First-principles data

compound	space group	system	theory	remark	result
C10H10Fe	#14	at 3 GPa	r2SCAN+D3(BJ)	doubtful	directionally averaged hole effective mass (harmonic mean) 8.386 m_e
KNiO6I	#149	+2.4% uniaxial strain along [0001], other dimensions held	vdW-DF-C09	doubtful	directionally averaged hole effective mass (harmonic mean) 4.251 m_e
C28H14O6	#14	at 4 GPa	DFT (LDA)	-	directionally averaged hole effective mass (harmonic mean) 1.739 m_e
C6H9N3S2	#4	at 0.5 GPa	PBEsol+D3(BJ)	-	directionally averaged hole effective mass (harmonic mean) 4.103 m_e
ordered Mo0.25W0.75Te2	#44	+1% biaxial strain in the (010) plane	rev-vdW-DF2	doubtful	directionally averaged hole effective mass (harmonic mean) 1.294 m_e
SnSc4Te7	#164	-	r2SCAN+rVV10	-	directionally averaged hole effective mass (harmonic mean) 0.516 m_e
ZnCdTe2	P-4m2	-1.5% uniaxial strain along [110]	DFT (LDA)	-	directionally averaged hole effective mass (harmonic mean) 0.140 m_e
LaYAl2O6	#123	-	vdW-DF-cx	doubtful	directionally averaged hole effective mass (harmonic mean) 0.850 m_e
C5H5NSe3	#2	-	rVV10	-	directionally averaged hole effective mass (harmonic mean) 2.378 m_e; Voigt–Reuss–Hill shear modulus 7.15 GPa; Young's modulus (Voigt–Reuss–Hill average) 18.41 GPa; ν (Hill average) 0.288
Al4ZrGeS10	#38	-	DFT (LDA)	-	directionally averaged hole effective mass (harmonic mean) 0.559 m_e
C24H56BiI9N4	#2	+3% uniaxial strain along [010], other dimensions held	DFT-PBEsol	doubtful	directionally averaged hole effective mass (harmonic mean) 3.093 m_e
KCd2Zn2As3	R-3m	-	DFT-r2SCAN	doubtful: the gap is so narrow that the bands may be inverted	directionally averaged hole effective mass (harmonic mean) 0.077 m_e
Cs2NaCoC6N6	#225	+1.2% biaxial strain in the (001) plane	DFT-r2SCAN	doubtful	directionally averaged hole effective mass (harmonic mean) 4.734 m_e
MgMnSn2O6	#146	-	DFT-r2SCAN	doubtful	directionally averaged hole effective mass (harmonic mean) 2.816 m_e
ordered Hf0.75Ti0.25O2	#65	-	DFT-HSE06	doubtful	directionally averaged hole effective mass (harmonic mean) 0.674 m_e
C6H6IP	#11	at 1 GPa	HLE16	-	directionally averaged hole effective mass (harmonic mean) 3.377 m_e